DFT results

crystal & symmetry & theory & shear modulus μ [GPa] & Young's modulus of elasticity [GPa] \\
\hline
NaNb3O8 & Pmmn, orthorhombic & r²SCAN & 25 & 67 \\
Ru2VGe & Fm-3m & r²SCAN & 120 & 311 \\
Sc3SiS2 & Immm, orthorhombic & r²SCAN+rVV10 & 67 & 164 \\
Sc5Pt4Si6 & Immm, orthorhombic & r²SCAN & 83 & 210 \\
TmPtCuSi2 & I-4m2, tetragonal & r²SCAN & 66 & 173 \\
LuIrBr & P-3m1, trigonal & r²SCAN+rVV10 & 18 & 48 \\
Fe5Zn3 & Cmmm & r²SCAN & 60 & 157 \\
MnPt8Ga7Sn8 & F-43m & r²SCAN & 26 & 74 \\
Zr5Al & Cmmm, orthorhombic & r²SCAN & 37 & 99 \\
Y5AsSe4 & Immm, orthorhombic & r²SCAN & 42 & 108 \\
LiEuAg2P2 & P-3m1, trigonal & r²SCAN & 31 & 80 \\
ZrCoP & Pnma & r²SCAN & 124 & 309 \\
LiAu5Zn2 & Pbam, orthorhombic & r²SCAN & 25 & 71 \\
Sr2PdZn & Amm2, orthorhombic & r²SCAN+rVV10 & 17 & 44 \\
beta-CrAsO4 & - & r²SCAN+U & 67 & 166 \\
Ni7InAs2 & I4/mmm, tetragonal & r²SCAN & 53 & 144 \\
NiGeTeO6 & P42nm, tetragonal & r²SCAN+U & 113 & 287 \\
Rb8Li8Mg7FeO16 & Cm, monoclinic & r²SCAN & 28 & 73 \\
ordered Mg0.8Zn0.2Se & P21, monoclinic & r²SCAN+rVV10 & 18 & 49 \\
NaSH & P21/m, monoclinic & r²SCAN+rVV10 & 12 & 32 \\
Mn4FeGa & Cmmm & r²SCAN & 68 & 168 \\
K4ZnAs2 & R-3m, rhombohedral & r²SCAN & 8 & 21 \\
TaAl7 & Fm-3m, cubic & r²SCAN & 32 & 89 \\
In3SnO6 & R-3, rhombohedral & r²SCAN & 52 & 139 \\
CsCuHfTe3 & P21/m & r²SCAN+rVV10 & 15 & 38 \\
ScTi2Pb & Cmcm & r²SCAN & 52 & 130 \\
LaNiSi3 & I4mm, tetragonal & r²SCAN & 73 & 181 \\
V3Cr4 & R3m, rhombohedral & r²SCAN & 100 & 238 \\
Bi17W3O34 & P1, triclinic & r²SCAN & 28 & 71 \\
NiRhGe2 & Pmc21 & r²SCAN & 70 & 183 \\
SrCeCu2Ge2 & P-3m1, trigonal & r²SCAN & 44 & 109 \\
MgHf2 & I4/mmm & r²SCAN & 46 & 115 \\